DFT results

1. Ni₃Pt₂Au (P4/mmm, no. 123): r²SCAN site moments (Pt) 0.39 μB
2. CuPt₂F₁₂ (P-1, no. 2): r²SCAN+U+rVV10 nearest neighbours (Pt–F) 1.86 Å, nearest neighbours (Cu–F) 1.89 Å
3. Li₂(N₂H₄)(BH₄)₂ (P2₁2₁2₁, no. 19): r²SCAN + spin-orbit coupling r2SCAN gap with the coupling 6.71 eV
4. MgIrSn₂ (Cmcm, no. 63): r²SCAN bulk modulus 108 GPa
5. DyAgSb₂ (P4/nmm, no. 129): r²SCAN energy of formation -0.70 eV per atom
6. Ag2AuGeTe4 (I-42m): r²SCAN+rVV10 bulk modulus 53 GPa
7. ordered Hf₀.₅Ti₀.₅P (P6₃mc, no. 186): r²SCAN nearest neighbours (Ti–P) 2.45 Å, nearest neighbours (Hf–P) 2.55 Å
8. Zr3GeO (Cmcm): r²SCAN electrons per atom (filled shells, O 2p) 4.8, band centre from the Fermi level (filled shells, O 2p) -7.04 eV